First-principles data

crystal; symmetry; case; theory; remark; result
CoPdNi; C2/m; (100) surface, 10.6 Å film; HISS; -; computed E_g 0.00 eV
Ca2Pd3AgAs4; P-4m2; Cd substituting for Ag, 1 in 4; r²SCAN; -; density of electronic states g(E) within roughly 0.4 eV on either side of the Fermi level 0.332 states/eV per atom
monoclinic Sc₂V₂O₇; C2/m; Mn at the Sc position (Mn_Sc), 1-in-6 replacement; GGA-PBEsol; -; "computed maximum gap around the Fermi energy 0.923 eV; computed energy of the lowest unoccupied state relative to the highest occupied state 0.085 eV"
hexagonal Mg₂FeGa₃ (101̄0); P6₃/mmc; film thickness 13.5 Å; HSE03; doubtful; vacuum work function 3.75 eV
rhombohedral Pt₃Cu₄Al; R3m; Mn at the Cu position (Mn_Cu) (site 4 of 4), dopant: Mn, 25%; GGA-PBEsol; -; "cell parameter a 2.730 angstrom; cell length c 50.33 angstrom; average distance from the impurity site to the 12 nearest atoms 2.655 angstrom; relative variation of the volume per atom 1.523 %"
2H-MoTe2; P63/mmc; Cu substituting for Mo, 1 in 8; rVV10; doubtful; "total magnetization of the cell 0.333 μ_B; largest atomic spin magnetic moment 0.056 μ_B"
rhombohedral NiAuCu₂Zn₄; R3̄m; neutral Zn vacancy (V_Zn) (next to 3 Au, 4 Cu, 1 Ni and 6 Zn), 32-atom cell, μ_i = μ_i(pure element); GGA-PBEsol; -; defect formation enthalpy ΔH_f 1.10 eV
NaInTiF6; P312; Cl substituting for F, 1 in 18; vdW-DF3-opt2; doubtful: it includes the strain energy of another functional's geometry; substitutional energy 2.21 eV
TlSe-type thallium monosulfide (100); -; film thickness 11.5 Å; r²SCAN; -; electron affinity (EA) 4.57 eV
tetragonal Mg₂NbPd₃ (110); P4/mmm; film thickness 4.1 Å; LDA; -; vacuum work function 4.35 eV
SrZrO3; Pnma; In substituting for Sr, 1 in 8; r²SCAN; -; "total magnetization of the cell 1 μ_B; largest atomic spin magnetic moment 0.227 μ_B"
zinc aluminate spinel; Fd3̄m; vanadium at the Zn position, 1-in-8 replacement; r²SCAN; -; "total magnetization of the cell 2.926 μ_B; largest atomic spin magnetic moment 2.210 μ_B"
La3Se2S; P-3m1; -; vdW-DF3-opt2; -; density of electronic states g(E) within roughly 0.4 eV on either side of the Fermi level 0.586 states/eV per atom
tetragonal CoAgCu₃; I4mm; neutral Ag-on-Co antisite defect (Ag_Co), 25-atom cell, μ_i = μ_i(pure element); r2SCAN+rVV10; doubtful: it includes the strain energy of another functional's geometry; defect formation enthalpy ΔH_f 0.07 eV
Zn3SiGe2C3S3; P31m; -; LDA; -; "harmonic average of the effective mass of holes over crystal directions 0.519 m_0; mixing energy relative to ZnGeCS and ZnSiCS in the P3m1 structure -4.145 meV per atom"
ScTiSi; P4/nmm; (001) surface, 21.5 Å film; r²SCAN; -; vacuum work function 3.13 eV
monoclinic AgAu₃Cu₂Sn₂; Pm; neutral Ag vacancy (V_Ag), 32-atom cell, μ_i = μ_i(pure element); r2SCAN+D3(BJ); doubtful: it includes the strain energy of another functional's geometry; defect formation enthalpy ΔH_f 0.45 eV
trigonal RbKAg₂Te₂ (112̄0); P3̄m1; film thickness 9.5 Å; HSE; -; "average nearest-neighbor distance 2.929 angstrom; extent of the slab's atomic coordinates along the surface normal 7.541 angstrom; smallest interatomic separation 2.627 angstrom"
rhombohedral SnGeSeTe (112̄0); R3m; film thickness 10.5 Å; r²SCAN; -; γ_surf 0.31 J m-2
tetragonal Mg₂LaZn₄; I4/mmm; -; r2SCAN+SOC; -; atomic volume 19.4 A^3/atom
trigonal Ga₃AlB₄N₈; P3m1; Si at the B position (Si_B) (site 2 of 4), dopant: Si, 8.33%; HSE; doubtful: the moment doesn't fit the electron count, so bands are partly filled on this k-mesh; "computed maximum gap around the Fermi energy 3.916 eV; computed energy of the lowest unoccupied state relative to the highest occupied state 0.000 eV; total magnetization of the cell 0.773 μ_B; largest atomic spin magnetic moment 0.031 μ_B"
Hf2RuAu6; C2/m; (001) surface, 18.5 Å film; GGA-PBEsol; -; γ_surf 1.62 J m-2
monoclinic CoCl₃ (cobalt(III) chloride); C2/m; -; HISS; -; computed E_g 3.96 eV
InGa2AlO6; R-3; (11-20) surface, 7.8 Å film; LDA; -; computed E_g 2.08 eV